Calculated properties

| Crystal | Space group | System | Method | Bulk elastic modulus [GPa] |
|---|---|---|---|---|
| PdNiSi | #129 | - | PBEsol | 208 |
| Hf3V4N7 | #12 | same cell size and shape as Hf3Nb4N7 | PBEsol | 149 |
| C16H22Br6F2As2Sn | #2 | - | HSE06+D3(BJ) | 9 |
| ordered Mg0.5Cd0.5S | #164 | - | MACE-MPA-0 (machine-learned potential) | 75 |
| MoPd7 | P-6m2 | - | HSE06 | 202 |
| PdAgSn4 | #123 | - | LDA | 85 |
| NiWP2 | #194 | - | HSE12s | 215 |
| ordered ZnSe0.8Te0.2 | #156 | - | Stillinger-Weber (force field) | 74 |
| VIr2Zn | #123 | - | MACE-MPA-0 (machine-learned potential) | 224 |
| SrNa2S2 | #139 | same cell size and shape as SrAg2S2 | PET-OMAD-S (machine-learned potential) | 60 |
| AuAl3In2Se8 | #81 | - | PET-OMat-S (machine-learned potential) | 31 |
| TiCoFe4 | #216 | - | PET-OMat-S (machine-learned potential) | 161 |